Crystal	System	Functional	Remark	Difference of the Se 3d binding energy from that of gaseous H2Se (the solid's counted from the valence band maximum of monolayer WSe2, and the gas's from the vacuum level) [eV]
a-Al2O3/ML-WSe2	mean line of the regular Se atoms inside the monolayer WSe2 in a stack	HSE06 ΔSCF on HSE06+D3(BJ) geometries	one small model of the interface	-8.34